First-principles data

* ordered Ta0.5Nb0.5PtPd4 (C2/m), [100] axis strained uniaxially by +4.5%: HSEsol+SOC N(E) within ~0.4 eV of EF 0.420 states/eV per atom
* Hf-Zr-Rh-Ga compound HfZr2Rh6Ga3 (Immm), under 7.5 GPa: optPBE-vdW N(E) within ~0.4 eV of EF 0.313 states/eV per atom
* Sr4AgAu3P2Sb2 (Imm2): PBEsol N(E) within ~0.4 eV of EF 0.237 states/eV per atom, modulus of rigidity (Hill average) 32.83 GPa, E_VRH 83.28 GPa, Γ-point frequency of the computational cell's topmost phonon branch 239.7 cm-1, energy of mixing ΔE_mix (reference states: Sr2Ag2PSb and Sr2Au2PSb, both in space group P-6m2) 2.353 meV atom⁻¹, Poisson's ratio from the Hill-averaged bulk and shear moduli 0.268
* Hf-Rh-Ag-Au compound Hf8Rh2AgAu (I4/mmm), biaxial ε∥ = -1%, (110) plane: r2SCAN-L N(E) within ~0.4 eV of EF 0.604 states/eV per atom, ΔE vs. the undeformed cell 3.080 meV atom⁻¹, ⟨σ∥⟩ (tension positive) -2.221 GPa
* calcium ruthenium phosphide CaRu2P2 (I4/mmm): PBEsol N(E) within ~0.4 eV of EF 0.322 states/eV per atom, modulus of rigidity (Hill average) 91.47 GPa, E_VRH 220.6 GPa, elastic tensor component C11 312.8 GPa, elastic tensor component C12 117.8 GPa, elastic tensor component C13 57.93 GPa
* LaYSbBi (Cm): optB88-vdW N(E) within ~0.4 eV of EF 0.174 states/eV per atom
* B2 VRu: WC N(E) within ~0.4 eV of EF 1.615 states/eV per atom
* Nb-Ag-Co-Ni compound NbAgCo2Ni2 (Imm2): PBEsol+SOC N(E) within ~0.4 eV of EF 1.022 states/eV per atom, highest spin magnetic moment among all atomic sites 0.654 μ_B, maximum absolute local orbital moment 0.046 μ_B
* ordered Ga2.5Al0.5N2As (P3m1): PBEsol N(E) within ~0.4 eV of EF 0.132 states/eV per atom, modulus of rigidity (Hill average) 51.22 GPa, E_VRH 134.4 GPa, elastic tensor component C11 179.8 GPa, elastic tensor component C12 76.63 GPa, elastic tensor component C13 87.32 GPa
* lanthanum tin antimonide LaSn2Sb (P4/mmm): HSE06 N(E) within ~0.4 eV of EF 0.477 states/eV per atom
* Ti2WAl3 (P2/m): HISS N(E) within ~0.4 eV of EF 0.445 states/eV per atom
* tungsten zinc oxide W2ZnO4 (Fd-3m), ε_biax = -2.25% in the (111) plane, all other strains zero: r2SCAN+SOC N(E) within ~0.4 eV of EF 0.359 states/eV per atom
* NbMnCoGa (F-43m): LDA N(E) within ~0.4 eV of EF 0.648 states/eV per atom
* MgIn5O8 (F-43m): BLYP N(E) within ~0.4 eV of EF 0.081 states/eV per atom
* In2Al4N3Sb3 (P3m1): LDA N(E) within ~0.4 eV of EF 0.211 states/eV per atom
* ordered Zr0.5Ti2.5WZn2 (I4/mmm): HSE06 N(E) within ~0.4 eV of EF 0.635 states/eV per atom